Calculated properties

DFT (r2SCAN) gives CoGe$_3$ [Cmmm, orthorhombic] a net magnetization of 0.00 μB/atom.
DFT (r2SCAN) gives AlCo$_{28}$ [I$\bar{4}$3m, cubic] a net magnetization of 1.73 μB/atom.
r2SCAN+rVV10 predicts that Na2AgSbS4 [I-4] has a net magnetization of 0.00 μB/atom.
DFT (r2SCAN) predicts that Sc$_3$AgS$_4$Cl$_2$ [P1, triclinic] has a net magnetization of 0.00 μB/atom.
DFT (r2SCAN) predicts that Ta$_2$MgC$_3$ [C2/m, monoclinic] has a net magnetization of 0.00 μB/atom.
DFT (r2SCAN) gives Cs2BaSiO4 [C2/m] a net magnetization of 0.00 μB/atom.
DFT (r2SCAN) predicts that WMgN$_2$ [P6$_3$mc, hexagonal] has a net magnetization of 0.00 μB/atom.
DFT (r2SCAN) predicts that AlRu$_2$Ge [Fm$\bar{3}$m, cubic] has a net magnetization of 0.00 μB/atom.
DFT (r2SCAN) gives LaSc3Ge2 [P4/nmm] a net magnetization of 0.32 μB/atom.
DFT (r2SCAN) predicts that AlBe$_6$Fe$_7$ [P4/mmm, tetragonal] (remark: the magnetic order is undecided) has a net magnetization of 0.18 μB/atom.
DFT (r2SCAN) predicts that YbRhGaGe [Pnma] has a net magnetization of 0.00 μB/atom.
r2SCAN+rVV10 predicts that Nb$_3$FrO$_6$ [R$\bar{3}$, rhombohedral] has a net magnetization of 0.00 μB/atom.